According to HSE06 ΔSCF on r2SCAN+rVV10 geometries, a surface Al atom (bonded to 5 O, and to Br of the adsorbate; 2.0 Å below the adsorbate-free surface's top heavy atom) beside intact adsorbed HfBr4 on amorphous Al2O3 surface with OH at an areal density of 7.2 nm⁻² (surface coverage 0.90 nm⁻²) (remark: its lab check passed, but had no case like this; one small patch, and a learned potential made the glass; the surface is metastable, as it has a lower form; a bond of the surface opens) has a binding energy offset of the aluminum 2p3/2 photoemission peak from the substrate's own peak of 0.53 eV.